Calculated properties

* La$_{9}$AlSn$_{2}$ in P4/mmm, neutral vacancy on the lanthanum sublattice (V$_\text{La}$) (site 2 of 4), relative to the pure elements, supercell of 24 atoms: HSE (remark: doubtful: it includes the strain energy of another functional's geometry) E$_{f}$ 1.19 eV
* calcium fluoride (CaF$_{2}$) in Pnma, neutral interstitial nitrogen (N$_\text{i}$), 48-atom supercell, Ca-rich conditions: HSE E$_{f}$ 6.75 eV
* Mn$_{2}$FeCo$_{5}$B$_{4}$ in Cm, neutral vacancy on the cobalt sublattice (V$_\text{Co}$) (site 2 of 5), relative to the pure elements, supercell of 36 atoms: MACE-MPA-0 (machine-learned potential) E$_{f}$ 1.67 eV
* Mg$_{3}$Hf$_{2}$TiN$_{6}$ in C2/m, neutral vacancy on the magnesium sublattice (V$_\text{Mg}$) (site 2 of 2), relative to the pure elements, supercell of 36 atoms: r2SCAN+rVV10+SOC (remark: doubtful: it includes the strain energy of another functional's geometry) E$_{f}$ 6.19 eV
* La5Pt2Sn in Fmmm, neutral La vacancy (site 1 of 3), 32-atom cell, from the pure elements: HSE (remark: doubtful: it includes the strain energy of another functional's geometry) E$_{f}$ 1.13 eV
* Mg$_{3}$RhAg$_{2}$ in P$\bar{3}$m1, neutral magnesium-on-rhodium antisite (Mg$_\text{Rh}$), relative to the pure elements, supercell of 48 atoms: TM (remark: doubtful: it includes the strain energy of another functional's geometry) E$_{f}$ 1.07 eV
* NbNi$_{2}$ in I4/mmm, neutral vacancy on the niobium sublattice (V$_\text{Nb}$), 27-atom supercell, Ni-rich conditions: AM05 (remark: doubtful: it includes the strain energy of another functional's geometry) E$_{f}$ 2.79 eV
* NiCoCuS4 in #74, neutral Co_Ni, vs. pure elements, 28 atoms/cell: r²SCAN E$_{f}$ -0.30 eV
* ZrCu4Zn in F-43m, neutral Cu vacancy, 24-atom cell, from the pure elements: r2SCAN+D3(BJ)-ATM E$_{f}$ 1.31 eV
* Hg$_{5}$ZnS$_{6}$ in P3m1, neutral mercury self-interstitial (Hg$_\text{i}$), relative to the pure elements, supercell of 36 atoms: r2SCAN+D3(BJ)-ATM E$_{f}$ 1.39 eV
* Y$_{3}$Ni$_{8}$Ag in Cm, neutral yttrium-on-nickel antisite (Y$_\text{Ni}$) (site 2 of 4), relative to the pure elements, supercell of 36 atoms: GGA-PBEsol (remark: doubtful: it relaxed to a cell whose proportions differ from the given one's by over 8%) E$_{f}$ 2.54 eV
* La$_{2}$Pd$_{3}$AgGe$_{4}$ in P$\bar{4}$m2, neutral germanium-on-palladium antisite (Ge$_\text{Pd}$) (5-fold site), relative to the pure elements, supercell of 30 atoms: r²SCAN E$_{f}$ 1.06 eV
* ordered In$_{1.5}$Al$_{0.5}$O$_{3}$ in P$\bar{6}$m2, neutral aluminum-on-indium antisite (Al$_\text{In}$) (5-fold site), relative to the pure elements, supercell of 30 atoms: GGA-PBEsol E$_{f}$ -4.44 eV
* Ti$_{3}$TaN in Pm$\bar{3}$m, neutral vacancy on the tantalum sublattice (V$_\text{Ta}$), relative to the pure elements, supercell of 40 atoms: optB86b-vdW (remark: doubtful: it includes the strain energy of another functional's geometry) E$_{f}$ 2.14 eV
* Pb$_{2}$Bi$_{2}$S$_{3}$Po$_{2}$ in P$\bar{3}$m1, neutral interstitial hydrogen (H$_\text{i}$), relative to the pure elements, supercell of 36 atoms: HSE (remark: doubtful: it includes the strain energy of another functional's geometry) E$_{f}$ 2.11 eV
* MoRu4Al3 in P4/mmm, neutral Al vacancy (site 1 of 3), 32-atom cell, from the pure elements: PET-OMAD-S (machine-learned potential) E$_{f}$ 4.05 eV
* Sc$_{2}$Pd$_{5}$Au$_{5}$ in C2/m, neutral vacancy on the palladium sublattice (V$_\text{Pd}$) (next to 5 Au, 4 Pd and 3 Sc), relative to the pure elements, supercell of 36 atoms: HSE (remark: doubtful: it includes the strain energy of another functional's geometry) E$_{f}$ 1.72 eV
* ordered YIn$_{0.2}$Al$_{0.8}$ in P4/mmm, neutral vacancy on the aluminum sublattice (V$_\text{Al}$) (site 1 of 2), relative to the pure elements, supercell of 40 atoms: DFT-LDA (remark: doubtful: it includes the strain energy of another functional's geometry) E$_{f}$ 1.39 eV
* BaCaZn$_{2}$Ga$_{2}$ in P$\bar{3}$m1, neutral vacancy on the barium sublattice (V$_\text{Ba}$), relative to the pure elements, supercell of 24 atoms: PET-OMAD-S (machine-learned potential) E$_{f}$ 2.24 eV
* Y5Bi4Se in I4/m, neutral Y vacancy (next to 5 Bi and 1 Se), 30-atom cell, from the pure elements: GGA-PBEsol E$_{f}$ 2.92 eV
* LaPtSbO6 in P312, neutral Sb interstitial, 54-atom cell, from the pure elements: OFR2 (remark: doubtful: it includes the strain energy of another functional's geometry) E$_{f}$ 2.37 eV
* Co$_{6}$BSi$_{2}$ in P$\bar{6}$2m, neutral cobalt-on-silicon antisite (Co$_\text{Si}$), relative to the pure elements, supercell of 27 atoms: r2SCAN+rVV10 E$_{f}$ 1.21 eV
* CSiO4 in P21, neutral O vacancy (site 3 of 4), 24-atom cell, from the pure elements: PBEsol+D3 (remark: doubtful: it includes the strain energy of another functional's geometry) E$_{f}$ 4.99 eV
* MnPd$_{6}$Al in P4/mmm, neutral aluminum-on-manganese antisite (Al$_\text{Mn}$), relative to the pure elements, supercell of 32 atoms: r²SCAN E$_{f}$ -0.88 eV
* TaW$_{3}$SSe$_{7}$ in Cm, neutral vacancy on the selenium sublattice (V$_\text{Se}$) (site 3 of 7), relative to the pure elements, supercell of 24 atoms: rev-vdW-DF2 (remark: doubtful: it includes the strain energy of another functional's geometry) E$_{f}$ 2.47 eV
* LiMgBN$_{2}$ in I$\bar{4}$m2, neutral vacancy on the magnesium sublattice (V$_\text{Mg}$), relative to the pure elements, supercell of 45 atoms: HSE (remark: doubtful: it includes the strain energy of another functional's geometry) E$_{f}$ 7.54 eV
* Na8Cu5O10 in Cm, neutral Na vacancy (site 4 of 5), 46-atom cell, from the pure elements: PET-OMat-S (machine-learned potential) E$_{f}$ 1.48 eV
* ZrNb$_{5}$N$_{6}$ in R32, neutral interstitial oxygen (O$_\text{i}$), relative to the pure elements, supercell of 48 atoms: r²SCAN E$_{f}$ 0.66 eV
* Ba$_{2}$PbB$_{6}$O$_{12}$ in R$\bar{3}$, neutral vacancy on the oxygen sublattice (V$_\text{O}$) (next to 2 B), relative to the pure elements, supercell of 42 atoms: SevenNet-l3i5 (machine-learned potential) E$_{f}$ 5.37 eV
* Au$_{3}$Ag in P6$_{3}$/mmc, neutral vacancy on the gold sublattice (V$_\text{Au}$), 24-atom supercell, Ag-rich conditions: TM E$_{f}$ 1.15 eV
* bismuth triselenide (Bi$_{2}$Se$_{3}$) in R$\bar{3}$c, neutral bismuth-on-selenium antisite (Bi$_\text{Se}$), 30-atom supercell, Se-rich conditions: r²SCAN (remark: doubtful: it includes the strain energy of another functional's geometry) E$_{f}$ 2.94 eV
* MoNi3 in P63/mmc, neutral Mo vacancy, 24-atom cell, Ni-rich: HSE (remark: doubtful: it includes the strain energy of another functional's geometry) E$_{f}$ 1.29 eV